Calculated properties

Task: estimate the rVV10 result for AgCNO (space group Cmcm, No. 63) (under biaxial strain of -1% in the (100) plane) (remark: without LO-TO splitting).
Answer: ω_max(Γ) 2092 cm^-1